Within rev-vdW-DF2//r2SCAN+rVV10, the reaction O-Hf(NEt2)3* + H2O → O-Hf(NEt2)2(OH)* + HNEt2 (co-reactant's ligand exchange; following O-H* + Hf(NEt2)4 → O-Hf(NEt2)3* + HNEt2; the grafted Hf is bonded to one O and one OH of the surface) on OH-terminated α-cristobalite SiO2(101), 4.9 single SiOH/nm² (1.63 nm² cell) (remark: r2SCAN+rVV10 missed its lab check on barriers; a barrierless path may exist; a lower path may exist) is found to have an E_a (relative to the adsorbed state) of 0.60 eV, a ΔE_TS with reactants at infinite separation as reference of -0.19 eV, an activation energy of the reverse reaction starting from the adsorbed products of 0.57 eV and an E_a,overall incl. desorption (largest energy increase from any state to a later one) of 0.65 eV.
The etch step (*Si)3SiH + HF(g) → (*Si)3SiF + H2(g) (HF replacing H) on (111) surface of silicon with one H atop every top-layer Si atom (1.15 nm² cell) was studied in HSE06-D3(BJ)//r2SCAN+rVV10 (remark: r2SCAN+rVV10 missed its lab check on barriers), where its activation energy E_a, referenced to the adsorbed state equals 1.49 eV, its saddle-point energy relative to the separated reactants equals 1.36 eV and its E_a,rev (from the adsorbed products) equals 2.26 eV.